Calculated properties

crystal, system, theory, remark, isotropic ²⁹Si hyperfine coupling a [MHz], axial ²⁹Si hyperfine coupling b (A∥ = a + 2b) [MHz]
4H-SiC, "O_i-Sc_Si complex, 4H polytype, charge 0, spin 1/2, on the quasi-cubic site of Si, about Cs symmetry, nucleus: Si with 4 C at 1.84 to 1.93 Å, 4.8 Å from the atom with the most spin", r²SCAN on HSE06 geometries, the isotropic part lacks core polarization, -8.74, -1.70
Si, "Sb_Si-S_Si complex, charge 0, spin 1/2, about C3v symmetry, nucleus: Si with 4 Si at 2.35 to 2.36 Å, 3.86 Å from the atom with the most spin, mean of 3 alike", HSE06, the cell is far too small for this state; the isotropic part lacks core polarization, -18.9, -0.74